Simulation summary

Formula	Symmetry	Case	Theory	Result
manganese phosphorus trisulfide	No. 12	S 2p core-level photoemission, reference: 2H-TaS2, in space group 194	DFT-r2SCAN	binding energy below the valence band edge 161.64 eV; BE shift 0.83 eV; initial-state contribution to the core-level shift 0.09 eV; screening contribution to the core-level shift 0.74 eV
Ca2SnO4	Pbam	Ca 2p3/2 core level	DFT-HSE06	binding energy below the valence band edge 342.19 eV
zinc hypophosphite	No. 51	O 1s core-level photoemission, reference: IrO2, in space group 136	DFT-r2SCAN	binding energy below the valence band edge 529.44 eV; BE shift -0.56 eV; initial-state contribution to the core-level shift -3.30 eV; screening contribution to the core-level shift 2.73 eV
columbite copper niobate	-	Nb 3d5/2 core-level photoemission	DFT-HSE06	binding energy below the valence band edge 202.98 eV
Ga3AlO6	P-1	Al 2p core level, reference: aluminium, in space group 225	DFT-r2SCAN	binding energy below the valence band edge 72.19 eV; BE shift -0.51 eV; initial-state contribution to the core-level shift -2.83 eV; screening contribution to the core-level shift 2.31 eV
ordered Ge0.75Si0.25O2	No. 154	Si 2p core-level photoemission, reference: silicon, in space group 227	DFT-r2SCAN	binding energy below the valence band edge 99.38 eV; BE shift 0.59 eV; initial-state contribution to the core-level shift -1.78 eV; screening contribution to the core-level shift 2.38 eV
AlWO4	C2/m	O 1s core level, reference: IrO2, in space group 136	DFT-r2SCAN	binding energy below the valence band edge 529.73 eV; BE shift -0.27 eV; initial-state contribution to the core-level shift -1.82 eV; screening contribution to the core-level shift 1.55 eV
TlAgTeO3	No. 45	Ag 3d core-level photoemission, reference: silver, in space group 225	DFT-r2SCAN	binding energy below the valence band edge 366.53 eV; BE shift -1.77 eV; initial-state contribution to the core-level shift -3.18 eV; screening contribution to the core-level shift 1.41 eV